Calculated properties

Compound; Space group; Case; Functional; Remark; Result
LiZrSiP; P4/nmm, tetragonal; (100) surface plane, 7.1-Å-thick slab; LDA; -; DOS within ~0.2 eV of EF 0.429 states/eV per atom
TiSi; Cmmm; (100) surface, 5.4 Å film; PBE; -; DOS within ~0.2 eV of EF 0.962 states/eV per atom
cupric oxide (CuO); P4_2/mmc, tetragonal; -; PBE; -; "DOS within ~0.2 eV of EF 0.563 states/eV per atom; ⟨vF⟩ 2.915 10⁵ m/s"
LiRh2As; Fm-3m, cubic; (110) surface plane, 6.2-Å-thick slab; r2SCAN; -; DOS within ~0.2 eV of EF 0.397 states/eV per atom
fcc cobalt; -; (111) surface plane, 12.0-Å-thick slab; LDA; -; "DOS within ~0.2 eV of EF 0.928 states/eV per atom; spin polarization near the Fermi level -68.43 %; largest local magnetic moment (spin contribution) 1.724 μB"
Na4PdPtAs4; C2/m, monoclinic; (100) surface plane, 20.4-Å-thick slab; PW91; -; DOS within ~0.2 eV of EF 0.120 states/eV per atom
TaRu; R-3m, rhombohedral; (11-20) surface plane, 4.4-Å-thick slab; PBEsol; -; DOS within ~0.2 eV of EF 1.143 states/eV per atom
rutile VO2; P42/mnm; -; PBEsol; -; "DOS within ~0.2 eV of EF 0.498 states/eV per atom; spin polarization near the Fermi level 86.79 %; largest local magnetic moment (spin contribution) 1.001 μB"
molybdenum phosphide (MoP); P-6m2, hexagonal; (11-20) surface plane, 4.8-Å-thick slab; WC; doubtful; DOS within ~0.2 eV of EF 0.400 states/eV per atom
LaAu; Cmcm, orthorhombic; (010) surface plane, 22.7-Å-thick slab; r2SCAN; -; DOS within ~0.2 eV of EF 0.805 states/eV per atom
ordered Hf0.5Zr0.5N; P-6m2, hexagonal; -; PBE; -; DOS within ~0.2 eV of EF 0.253 states/eV per atom
C49-titanium disilicide; -; (001) surface plane, 5.4-Å-thick slab; PBE; -; DOS within ~0.2 eV of EF 0.517 states/eV per atom